Computed values

At the hybrid DFT (HSE06) level, As-for-Si substitution at the rough interface of SiO2 with (001)-oriented Si (1.69×10¹⁴ per cm²) (remark: another sort of site lies lower; a nearly equal site gives another shift; includes band bending; an idealized interface; this method failed its lab check) shows a potential step from the dopant (rise of SiO2's bands against Si's) of -0.39 eV. At the hybrid DFT (HSE06) level, Ga_Si at the CaF2/Si(111) heterointerface (1.95×10¹⁴ per cm²) (remark: a nearly equal site gives another shift; includes band bending; this method puts another site lower; an idealized interface; this method failed its lab check) shows a potential step from the dopant (rise of CaF2's bands against Si's) of 0.44 eV. At the DFT (r2SCAN) level, B_Si at the CaF2/Si(111) heterointerface (0.49×10¹⁴ per cm²) (remark: includes band bending; an idealized interface; this method failed its lab check) shows a potential step from the dopant (rise of CaF2's bands against Si's) of 0.26 eV. According to DFT (r2SCAN), interstitial F at the SiO2/Si0.75Ge0.25(001) interface (1.66×10¹⁴ per cm²) (remark: another sort of site lies lower; includes band bending; a lone dopant may differ; an idealized interface; this method failed its lab check) has a potential step from the dopant (rise of SiO2's bands against Si0.75Ge0.25's) of 0.22 eV. At the DFT (r2SCAN) level, H interstitial at the 4H-SiC(0001)/SiO2 interface (1.74×10¹⁴ per cm²) (remark: includes band bending; an idealized interface; this method failed its lab check) shows a potential step from the dopant (rise of SiO2's bands against SiC's) of -0.19 eV. According to hybrid DFT (HSE06), K_i at the SiO2/Si(001) interface (graded interface model) (1.69×10¹⁴ per cm²) (remark: includes band bending; a lone dopant may differ; an idealized interface; this method failed its lab check) has a potential step from the dopant (rise of SiO2's bands against Si's) of -2.65 eV. At the DFT (r2SCAN) level, Ga in place of Si at the interface of SiO2 on Si(110), graded model (1.59×10¹⁴ per cm²) (remark: includes band bending; an idealized interface; this method failed its lab check) shows a potential step from the dopant (rise of SiO2's bands against Si's) of 0.31 eV. According to DFT (r2SCAN), Al in place of Si at the interface of SiO2 on Si(001), rough model (0.42×10¹⁴ per cm²) (remark: a nearly equal site gives another shift; includes band bending; an idealized interface; this method failed its lab check) has a potential step from the dopant (rise of SiO2's bands against Si's) of 0.24 eV. According to DFT (r2SCAN), Na as an interstitial at the interface of SiO2 on Si(110), abrupt model (0.8×10¹⁴ per cm²) (remark: includes band bending; an idealized interface; this method failed its lab check) has a potential step from the dopant (rise of SiO2's bands against Si's) of -1.58 eV. According to hybrid DFT (HSE06), interfacial F interstitial in the abrupt model of SiO2 on Si(111) (1.95×10¹⁴ per cm²) (remark: another sort of site lies lower; includes band bending; an idealized interface; this method failed its lab check) has a potential step from the dopant (rise of SiO2's bands against Si's) of 0.19 eV. At the hybrid DFT (HSE06) level, In in place of Si at the interface of SiO2 on Si(001), rough model (1.69×10¹⁴ per cm²) (remark: includes band bending; an idealized interface; this method failed its lab check) shows a potential step from the dopant (rise of SiO2's bands against Si's) of 0.08 eV. At the DFT (r2SCAN) level, indium impurity replacing silicon at the interface between β-phase Si3N4 and Si(111) (0.49×10¹⁴ per cm²) (remark: includes band bending; an idealized interface; this method failed its lab check) shows a potential step from the dopant (rise of Si3N4's bands against Si's) of 0.17 eV. According to DFT (r2SCAN), B segregated at the SiO2/Si(001) interface on the Si site, graded interface model (0.42×10¹⁴ per cm²) (remark: a nearly equal site gives another shift; includes band bending; an idealized interface; this method failed its lab check) has a potential step from the dopant (rise of SiO2's bands against Si's) of 0.36 eV. At the DFT (r2SCAN) level, Sb in place of Si at the interface of SiO2 on 4H-SiC(0001) (1.74×10¹⁴ per cm²) (remark: includes band bending; an idealized interface; this method failed its lab check) shows a potential step from the dopant (rise of SiO2's bands against SiC's) of 0.14 eV. According to DFT (r2SCAN), Sb segregated at the SiO2/Si(110) interface on the Si site, graded interface model (1.59×10¹⁴ per cm²) (remark: another sort of site lies lower; a nearly equal site gives another shift; includes band bending; an idealized interface; this method failed its lab check) has a potential step from the dopant (rise of SiO2's bands against Si's) of -0.56 eV. According to hybrid DFT (HSE06), La-for-Si substitution at the rough interface of SiO2 with (001)-oriented Si (1.69×10¹⁴ per cm²) (remark: a lone dopant may differ; an idealized interface; this method failed its lab check) has a potential step from the dopant (rise of SiO2's bands against Si's) of -1.13 eV. According to DFT (r2SCAN), interstitial Na at the SiO2/Si0.5Ge0.5(001) interface (1.62×10¹⁴ per cm²) (remark: a nearly equal site gives another shift; includes band bending; a lone dopant may differ; an idealized interface; this method failed its lab check) has a potential step from the dopant (rise of SiO2's bands against Si0.5Ge0.5's) of -2.08 eV. According to hybrid DFT (HSE06), boron substituted for germanium or silicon at the interface between SiO2 and the Si0.5Ge0.5(001) substrate (1.62×10¹⁴ per cm²) (remark: includes band bending; an idealized interface; this method failed its lab check) has a potential step from the dopant (rise of SiO2's bands against Si0.5Ge0.5's) of 0.54 eV. According to hybrid DFT (HSE06), SiO2/4H-SiC(0001) interface with As on the Si site (1.74×10¹⁴ per cm²) (remark: includes band bending; an idealized interface; this method failed its lab check) has a potential step from the dopant (rise of SiO2's bands against SiC's) of -0.78 eV. At the hybrid DFT (HSE06) level, antimony substituted for germanium or silicon at the interface between SiO2 and the Si0.75Ge0.25(001) substrate (1.66×10¹⁴ per cm²) (remark: includes band bending; an idealized interface; this method failed its lab check) shows a potential step from the dopant (rise of SiO2's bands against Si0.75Ge0.25's) of -0.66 eV. According to DFT (r2SCAN), P segregated at the SiO2/Si(001) interface on the Si site, graded interface model (1.69×10¹⁴ per cm²) (remark: includes band bending; an idealized interface; this method failed its lab check) has a potential step from the dopant (rise of SiO2's bands against Si's) of -0.58 eV. At the DFT (r2SCAN) level, interstitial F at the SiO2/Si0.5Ge0.5(001) interface (1.62×10¹⁴ per cm²) (remark: another sort of site lies lower; includes band bending; a lone dopant may differ; an idealized interface; this method failed its lab check) shows a potential step from the dopant (rise of SiO2's bands against Si0.5Ge0.5's) of 0.33 eV. At the DFT (r2SCAN) level, indium substituted for germanium or silicon at the interface between SiO2 and the Si0.5Ge0.5(001) substrate (1.62×10¹⁴ per cm²) (remark: includes band bending; an idealized interface; this method failed its lab check) shows a potential step from the dopant (rise of SiO2's bands against Si0.5Ge0.5's) of 0.33 eV. At the hybrid DFT (HSE06) level, interstitial Cu at the SiO2/Si0.75Ge0.25(001) interface (1.66×10¹⁴ per cm²) (remark: a nearly equal site gives another shift; includes band bending; an idealized interface; this method failed its lab check) shows a potential step from the dopant (rise of SiO2's bands against Si0.75Ge0.25's) of -0.43 eV.